Simulation summary

At the PBE0 level, the aluminum gallium antimonide Al$_3$GaSb$_4$ [P3m1] (remark: doubtful: it includes the strain energy of another functional's geometry) shows an energy relative to the composition-weighted average of AlSb and GaSb in their P63mc forms of 0.843 meV atom⁻¹.
According to PBE, the (010) surface plane of AlAsGaP [Pmc2$_1$] (6.8 Å thin film) has an E$_{vac}$ − E$_{VBM}$ of 5.0 eV.
At the PBEsol level, the (010) surface plane of GePdPtSi [P2$_1$/m] (5.4 Å thin film) shows a N(E) within ~0.2 eV of E$_F$ of 0.473 states/eV per atom.
At the PBEsol level, a neutral Mo-on-W antisite defect in tungsten molybdenum nitride WMo$_3$N$_4$ [P-3m1] (32-atom cell, chemical potentials of the pure elements) shows an energy of formation of -0.6 eV.
According to HSE06@PBE, R-niobium pentoxide has a calculated minimum direct energy gap of 5.031 eV. Measurements on Nb2O5 (orthorhombic, Pbam) find a band gap of 3.5 eV.
According to PBEsol, HfN$_2$O$_2$W [Pc] has a calculated band gap of 0.9 eV.
According to r2SCAN, a Ni substitutional on Co in fluorite-type cobalt disilicide (1 out of 8) has a N(E) within ~0.4 eV of E$_F$ of 0.305 states/eV per atom.
According to HSE06@PBE, the (11-20) surface plane of SeTe$_2$Zn$_3$ [P3m1] (4.3 Å thin film) has an E$_{vac}$ − E$_{VBM}$ of 6.1 eV.
At the PET-OMat-S (machine-learned potential) level, Mg$_2$Cu$_3$Ag intermetallic [R-3m] shows an enthalpy of formation of -0.1 eV atom⁻¹.
According to PBE, lanthanum yttrium oxide [P3m1] has a calculated minimum direct energy gap of 4.442 eV.
According to PBEsol, the (100) surface of CaN2 [I4/mmm] (10.6 Å film) has a nearest-neighbor distance averaged over all atoms of 1.613 Å, a slab thickness between the outermost nuclei of 9.066 Å and a smallest interatomic separation of 1.206 Å.
At the rVV10 level, S$_4$SeSn$_2$Te$_3$W$_2$ [P3m1] shows a cell volume per atom of 25 Å³/atom.